Simulation summary

Calculations on tungsten in an interstitial position in zincblende GaAs in F4̄3m (neutral) with DFT (PBEsol) (remark: from a small supercell, whose images affect the defect strongly) yield a distance between W and its 4 nearest Ga neighbours of 2.58 Å and a distance between W and its 6 nearest As neighbours of 2.84 Å.